First-principles data

compound & system & method & remark & result \\
\hline
Ga2O3 in the amorphous state & Ga atom (bonded to 4 O and 1 H; to 5 O without the defect; 1.81 Å from the defect) at an O vacancy with one H 2.6 Å away (charge -1; as H on metal; the missing O was bonded to 4 Ga; the metals nearest to the vacant site are Ga at 1.5 Å, Ga at 1.8 Å, Ga at 2.3 Å, Ga at 2.3 Å and Ga at 3.3 Å) & HSE06 on r²SCAN geometries & such values missed their lab check; a learned potential made the glass; metals trap two of the electrons & ⁷¹Ga quadrupole coupling constant (C_Q) -13.2 MHz \\
amorphous In-Ga-O with In:Ga = 1:5 & Ga atom (bonded to 4 O at 1.82 to 1.89 Å) (the 2nd highest in coupling of 5 such), defect-free, quenched sample 6 & r²SCAN with semicore states & such values missed their lab check; a learned potential made the glass & ⁷¹Ga quadrupole coupling constant (C_Q) 11.4 MHz \\
amorphous Ga-Zn oxide (Ga:Zn = 5:1) & Ga atom (bonded to 4 O; 3.23 Å from the defect) at an O vacancy holding one H (charge -1; as H on metal; the missing O was bonded to 3 Ga; nearest metals Ga at 1.6 Å, Ga at 1.7 Å, Ga at 2.2 Å, Ga at 3.2 Å and Ga at 3.3 Å) & LAK on r²SCAN geometries & such values missed their lab check; a learned potential made the glass; metals trap two of the electrons; the sign means little, as η is near 1 & ⁷¹Ga quadrupole coupling constant (C_Q) -20.8 MHz \\
a-InGaZnO (In:Ga:Zn = 1:2:1) & Ga atom (bonded to 4 O; 3.75 Å from the defect) at an O vacancy (charge 0; the missing O was bonded to 2 Ga and 2 Zn; nearest metals Ga at 1.3 Å, Zn at 1.8 Å, Zn at 2.0 Å, Ga at 2.4 Å and Ga at 3.2 Å) & r2SCAN meta-GGA & such values missed their lab check; a learned potential made the glass; includes a lasting rearrangement of the glass & ⁷¹Ga quadrupole coupling constant (C_Q) 16.7 MHz; EFG tensor asymmetry 0.55 \\
amorphous InGaZnO4 of low density (5.24 g/cm³) & Ga atom (bonded to 4 O; 3.40 Å from the defect) at an O vacancy with one H 2.5 Å away (charge -1; as H on metal; the missing O was bonded to 2 In and 2 Zn; the metals nearest to the vacant site are In at 1.7 Å, Zn at 1.8 Å, In at 2.1 Å, Zn at 2.3 Å and Ga at 3.4 Å) & LAK on r²SCAN geometries & such values missed their lab check; a learned potential made the glass; it may ionize in a larger cell; metals trap two of the electrons, and in HSE06 such forms are almost never as stable as charge +1 & ⁷¹Ga quadrupole coupling constant (C_Q) 24.2 MHz \\
amorphous Ga-Zn-O with Ga:Zn = 2:1 & Ga atom (bonded to 4 O; 3.47 Å from the defect) at interstitial H (charge -1; as a hydroxyl; nearest metals Ga at 2.5 Å, Ga at 2.5 Å, Ga at 2.6 Å, Ga at 3.0 Å and Ga at 3.1 Å) & HSE06 on r²SCAN geometries & such values missed their lab check; a learned potential made the glass; metals trap two of the electrons; includes a lasting rearrangement of the glass; the sign means little, as η is near 1 & ⁷¹Ga quadrupole coupling constant (C_Q) -14.8 MHz \\
amorphous Ga-Zn-O with Ga:Zn = 1:2 & Ga atom (bonded to 5 O; 3.56 Å from the defect) at interstitial H (charge -1; as a hydroxyl; nearest metals Ga at 2.3 Å, Zn at 2.4 Å, Zn at 2.6 Å, Zn at 2.7 Å and Zn at 3.0 Å) & HSE06 on r²SCAN geometries & such values missed their lab check; a learned potential made the glass; metals trap two of the electrons, and in HSE06 such forms are almost never as stable as charge +1; includes a lasting rearrangement of the glass & ⁷¹Ga quadrupole coupling constant (C_Q) -26.0 MHz \\
amorphous In-Ga-Zn oxide (In:Ga:Zn = 2:1:2) & Ga atom (bonded to 4 O at 1.80 to 1.88 Å), defect-free, quenched sample 7 & r²SCAN with semicore states & such values missed their lab check; a learned potential made the glass & ⁷¹Ga quadrupole coupling constant (C_Q) -17.4 MHz \\
amorphous In-Ga-O with In:Ga = 1:1 & Ga atom (bonded to 4 O; to 5 O without the defect; 2.23 Å from the defect) at an O vacancy (charge +2; the missing O was bonded to 1 In and 3 Ga; nearest metals Ga at 2.2 Å, Ga at 2.3 Å, Ga at 2.3 Å, In at 2.7 Å and Ga at 3.0 Å) & r2SCAN meta-GGA & such values missed their lab check; a learned potential made the glass & ⁷¹Ga quadrupole coupling constant (C_Q) -15.9 MHz; EFG tensor asymmetry 0.46 \\
amorphous In-Ga-O with In:Ga = 2:1 & Ga atom (bonded to 5 O; 3.89 Å from the defect) at an O vacancy holding one H (charge -1; as H on metal; the missing O was bonded to 4 In; nearest metals In at 2.1 Å, In at 2.2 Å, In at 2.3 Å, In at 2.4 Å and Ga at 2.7 Å) & r2SCAN meta-GGA & such values missed their lab check; a learned potential made the glass; it may ionize in a larger cell; metals trap two of the electrons, and in HSE06 such forms are almost never as stable as charge +1 & ⁷¹Ga quadrupole coupling constant (C_Q) -10.7 MHz; EFG tensor asymmetry 0.46 \\
amorphous Ga-Zn-O with Ga:Zn = 1:5 & Ga atom (bonded to 5 O at 1.89 to 2.11 Å), defect-free, quenched sample 6 & r²SCAN with semicore states & such values missed their lab check; a learned potential made the glass; the sign means little, as η is near 1 & ⁷¹Ga quadrupole coupling constant (C_Q) -25.5 MHz \\
a-InGaZnO (In:Ga:Zn = 1:4:1) & Ga atom (bonded to 4 O at 1.85 to 1.88 Å), defect-free, quenched sample 3 & LAK on r²SCAN geometries & such values missed their lab check; a learned potential made the glass & ⁷¹Ga quadrupole coupling constant (C_Q) 13.7 MHz \\